{"compound": "Mg4Ag3", "space_group": "I4/mmm", "system": "(101) surface, ending in Ag over Ag and Mg", "method": "r²SCAN", "work function [eV]": 3.89}
{"compound": "CaGa2Se4", "space_group": "I422", "system": "F on Se's site, in the growth that favours it most", "method": "r²SCAN+rVV10 with HSE06 band edges", "remark": "further charges may be stable", "energy of defect formation with the Fermi level at the gap centre [eV]": 1.85}
{"compound": "ZB GaAs", "system": "complex of the As vacancy and a Sn substitutional on Ga", "method": "HSE06", "remark": "Sn_Ga–v_As(-1) can rearrange into a lower defect; Sn_Ga–v_As can rearrange into a lower defect; shallow levels aren't counted", "most negative thermodynamically stable charge state [e]": -1}
{"compound": "GaSr2SbO6(101) surface", "space_group": "I4/m, #87", "system": "a half layer of Ga termination above O, from the bulk band edges", "method": "HSE06", "ionization potential [eV]": 5.85}
{"compound": "AlTi2C MAX phase", "system": "dilute F substitutional on C", "method": "r²SCAN", "remark": "with a chemical potential of -2.12 eV for the replaced atom", "enthalpy of solution from the pure element [eV]": -3.41}
{"compound": "CaMgGe2O6", "space_group": "C2/c", "system": "Mg vacancy", "method": "r²SCAN with HSE06 band edges", "remark": "further charges may be stable", "unpaired electron count at charge +3": 1, "unpaired electron count at charge +2": 2, "unpaired electron count at charge -1": 1, "unpaired electron count at charge -2": 0.00}
{"compound": "Ag3PS4", "space_group": "Pmn2_1, #31", "system": "Ag vacancy, site 4b at 0.22 0.3 0.45, in the growth that favours it most", "method": "r²SCAN with HSE06 band edges", "ΔEf(q = 0) with the Fermi energy at the VBM [eV]": 0.69, "ΔEf(q = -1) with the Fermi energy at the VBM [eV]": 0.82}
{"compound": "KCuNpS3", "space_group": "Cmcm", "system": "(010) surface, ending in K over 2 S", "method": "r²SCAN", "tensile surface stress τ averaged over in-plane directions [N/m]": -0.2}
{"compound": "Ca3Cu2Al7", "space_group": "R-3m", "system": "neutral Ca vacancy, site 6c at 0 0 0.14, Ca-rich", "method": "r²SCAN", "ΔEf without atomic relaxation [eV]": 2.43, "change in total magnetic moment [μ_B]": 0.0}
{"compound": "Si2N2O", "space_group": "Cmc21", "system": "F on O's site next to N on O's site", "method": "HSE06", "remark": "F_O–N_O(-2) has rearranged away from the named sites", "binding energy (> 0 is attractive) for F_O′ + N_O′ → (F_O–N_O)′′ [eV]": -0.41}
{"compound": "RuV3Zr2(10-11) surface", "space_group": "P6_3/mmc, #194", "system": "ZrV termination above Ru", "method": "r²SCAN", "work function [eV]": 3.76}
{"compound": "monoclinic Y2O3", "system": "Y self-interstitial", "method": "r²SCAN with HSE06 band edges", "E(+3/+2) - E_VBM [eV]": 4.51, "E_CBM - E(+3/+2) [eV]": 1.09, "E(+2/+1) - E_VBM [eV]": 4.88, "E_CBM - E(+2/+1) [eV]": 0.73}
{"compound": "C20H14O2", "space_group": "P-1, #2", "system": "F substitutional on O, in equilibrium with the phases into which the crystal would decompose", "method": "r²SCAN+rVV10 with HSE06 band edges", "remark": "further charges may be stable", "energy of defect formation with the Fermi level at the gap centre [eV]": 0.86}
{"compound": "h-BN", "space_group": "P6_3/mmc, #194", "system": "complex of the N vacancy and B on the N site", "method": "PBE0", "remark": "B_N–v_N(-1) has rearranged away from the named sites", "E(0/-1) - E_VBM [eV]": 3.96}
{"compound": "CuSiO3(001) surface", "space_group": "Pmma, #51", "system": "O (out of SiO) termination above Si (out of SiO) and 2 O", "method": "r²SCAN+rVV10", "outward relaxation of surface O atoms relative to the slab center [Å]": -0.01}
{"compound": "Ca2TiSnSi2O10", "space_group": "P-1", "system": "Si vacancy", "method": "r²SCAN with HSE06 band edges", "remark": "further charges may be stable", "E(+3/+2) - E_VBM [eV]": 1.25, "E_CBM - E(+3/+2) [eV]": 3.80, "E(+2/+1) - E_VBM [eV]": 1.77, "E_CBM - E(+2/+1) [eV]": 3.28, "E(+1/0) - E_VBM [eV]": 2.07, "E_CBM - E(+1/0) [eV]": 2.97}